DFT results

Compound & Space group & System & Theory & Mean atomic volume [Å³/atom] \\
\hline
Cu$_{2}$GeS$_{2}$Te & Imm2, No. 44 & +1% uniaxial strain along [010] & DFT (PBEsol) & 20.4 \\